* shorted thin-film capacitor of wurtzite-structured ZnO(0001) with Zr-terminated ZrN(111) as top and bottom electrodes, 8 cation planes thick, rock-salt ZrN strained to fit the film, single domain, at the interface that the polarization points toward: r2SCAN+rVV10 (remark: not checked against measurements; an interface reacted; the film reconstructed here) areal number density of film O to electrode Zr contacts 33.3 per nm², smallest interatomic separation between film-side O and electrode-side Zr 2.19 Å, avg. contact length, film O to electrode Zr 2.19 Å